Calculated properties

GaGeVO$_5$ (Pnma) was studied in r²SCAN, where its bulk modulus equals 148 GPa.
molybdenum trisulfide (MoS$_3$) (Ama2) was studied in r2SCAN+rVV10, where its density equals 2.86 g/cm³, its energy above competing phases equals 492 meV/atom and its cohesive energy equals 4.06 eV/atom.
the magnesium gallium aluminum oxide MgGa$_2$Al$_2$O$_7$ (P2$_1$/m) was studied in r²SCAN, where its net moment equals 0.00 μB per atom.
ordered GaSe$_{0.5}$S$_{0.5}$ (P321) was studied in optB86b-vdW, where its density equals 4.31 g/cm³ and its energy above competing phases equals 20 meV/atom.
Within r²SCAN, a (0001) slab of scandium indium oxide ScIn$_2$O$_2$ (R$\bar{3}$m) (remark: on (0001), next to In) is found to have a barrier to splitting gaseous H2 in r2SCAN of 2 eV, a transition-state energy for splitting H2 in r2SCAN of 2.00 eV and an energy of H2's fragments side by side in r2SCAN of 2.00 eV.
Zr$_2$Te$_2$I (P$\bar{3}$m1) was studied in r2SCAN+D4, where its net moment equals 0.00 μB per atom.
Within r²SCAN, the lutetium zirconium oxide Lu$_4$Zr$_3$O$_{12}$ (P$\bar{1}$) is found to have an energy of formation of -3.82 eV per atom.
the lanthanum tin fluoride La$_2$SnF$_8$ (R$\bar{3}$m) was studied in r²SCAN, where its volume equals 14.6 Å³ per atom.
Within GGA-PBEsol, Na$_9$O$_3$(PO$_4$) (P$\bar{4}$m2) is found to have a net moment of 0.00 μB per atom.
the tantalum tin carbide Ta$_9$Sn$_2$C$_6$ (P$\bar{3}$1m) was studied in r²SCAN, where its density equals 13.01 g/cm³, its energy above competing phases equals 201 meV/atom, its cohesive energy equals 7.67 eV/atom and its states at Fermi level equals 0.48 per eV per atom.
Within r²SCAN, the palladium sulfide Pd$_3$S (Cmcm) is found to have a density of 9.24 g/cm³, an energy above competing phases of -5 meV/atom, a cohesive energy of 4.08 eV/atom and a states at Fermi level of 0.25 per eV per atom. Experimentally, Pd3S (orthorhombic high-temperature phase, Ama2) has a density of 9.57 g/cm³ (quenched, X-ray).
Within HSEsol, the gold indium selenide AuInSe$_2$ (I$\bar{4}$2m) is found to have a net moment of 0.00 μB per atom.